Within rVV10, C4H6AuF6N2P (Pa-3) (-2% uniaxial strain along [110]) is found to have a density of 3.092 g/cm³, a mean distance to the nearest neighbour of 1.345 Å, a shortest distance from P to its first shell of neighbours of 1.647 Å, a longest distance from P to its first shell of neighbours of 1.648 Å and a mean transverse strain of 0.766 %. Within PBEsol, Au8AgIn2 (C2/m) is found to have a density of 16.31 g/cm³, a mean distance to the nearest neighbour of 2.850 Å, a lattice constant a of 15.07 Å, a lattice constant b of 4.086 Å, a lattice constant c of 6.640 Å and a β of the conventional cell of 107.7 °. Co4PdCu (P-6) was studied in PBEsol, where its density equals 9.915 g/cm³, its mean distance to the nearest neighbour equals 2.490 Å, its lattice constant a equals 4.372 Å, its lattice constant c equals 4.105 Å and its mean distance from the Pd site to its 12 nearest neighbours equals 2.537 Å. In experiments on MnF3 (triclinic, distorted rhombohedral, P-1), the density is 3.66 g/cm³ (powder, X-ray diffraction). Within PBEsol, MnF3 (Pm-3m) (spins alternating (110) planes) is found to have a density of 3.291 g/cm³ and a mean distance to the nearest neighbour of 1.918 Å. GaAl3NAs3 (P3m1) was studied in r2SCAN, where its density equals 4.161 g/cm³, its mean distance to the nearest neighbour equals 2.235 Å, its lattice constant a equals 3.801 Å, its lattice constant c equals 12.42 Å and its mean distance from the N site to its 4 nearest neighbours equals 2.142 Å. Experiment gives CaSe (Fm-3m) a density of 3.82 g/cm³. Within HSE06, CaSe (Pm-3m) is found to have a density of 4.109 g/cm³, a mean distance to the nearest neighbour of 3.150 Å, a lattice constant a of 3.637 Å and a mean distance from the Ca site to its 8 nearest neighbours of 3.150 Å. Within r2SCAN, LiS (Fm-3m) is found to have a density of 2.075 g/cm³, a mean distance to the nearest neighbour of 2.499 Å, a lattice constant a of 4.998 Å and a shortest distance from Li to another atom of 2.499 Å. C5H4N2S2 (P21/m) was studied in r²SCAN+D3(BJ), where its density equals 1.686 g/cm³, its mean distance to the nearest neighbour equals 1.240 Å, its lattice constant a equals 6.312 Å, its lattice constant b equals 6.419 Å, its lattice constant c equals 7.945 Å and its β of the conventional cell equals 107.1 °. VGe2 (Fddd) was studied in r2SCAN, where its density equals 6.915 g/cm³, its mean distance to the nearest neighbour equals 2.564 Å, its lattice constant a equals 5.055 Å, its lattice constant b equals 8.795 Å, its lattice constant c equals 16.95 Å and its mean distance from the Ge site to its 15 nearest neighbours equals 2.997 Å. Within r2SCAN, Tl2CdSiS4 (I-42m) is found to have a density of 5.669 g/cm³, a mean distance to the nearest neighbour of 2.475 Å, a lattice constant a of 7.818 Å, a lattice constant c of 6.494 Å and a mean distance from the Si site to its 4 nearest neighbours of 2.148 Å. Within r²SCAN+rVV10, Hf2SnV2Te10 (P-3m1) is found to have a density of 7.012 g/cm³, a mean distance to the nearest neighbour of 2.831 Å, a lattice constant a of 3.922 Å, a lattice constant c of 32.94 Å and a mean distance from the Te site to its 3 nearest neighbours of 2.832 Å. CaAgS2 (P4/mmm) was studied in r2SCAN, where its density equals 4.237 g/cm³, its mean distance to the nearest neighbour equals 2.749 Å, its lattice constant a equals 3.888 Å, its lattice constant c equals 5.497 Å and its mean distance from the S site to its 6 nearest neighbours equals 2.749 Å. Experiment gives MgBr2 (P-3m1) a density of 3.72 g/cm³ (given as specific gravity). MgBr2 (Fm-3m) was studied in r2SCAN, where its density equals 3.903 g/cm³, its mean distance to the nearest neighbour equals 2.941 Å, its lattice constant a equals 6.792 Å and its mean distance from the Br site to its 4 nearest neighbours equals 2.941 Å. Within r2SCAN, HfTi2S6 (C2/m) is found to have a density of 4.113 g/cm³, a mean distance to the nearest neighbour of 2.398 Å, a lattice constant a of 12.10 Å, a lattice constant b of 4.619 Å, a lattice constant c of 7.975 Å and a β of the conventional cell of 122.3 °. Within PBEsol, SrCu2GeTe4 (I-42m) is found to have a density of 5.909 g/cm³, a mean distance to the nearest neighbour of 2.698 Å, a lattice constant a of 7.123 Å, a lattice constant c of 8.837 Å and a mean distance from the Te site to its 3 nearest neighbours of 2.627 Å. As measured, unstrained ZnGa2O4 (Fd-3m) has a density of 6.1544 g/cm³. Within HSE06, ZnGa2O4 spinel (+1.6% uniaxial strain along [001]) is found to have a density of 6.101 g/cm³, a mean distance to the nearest neighbour of 1.986 Å, a shortest distance from Zn to its first shell of neighbours of 1.985 Å, a longest distance from Zn to its first shell of neighbours of 1.985 Å and a mean transverse strain of -0.562 %.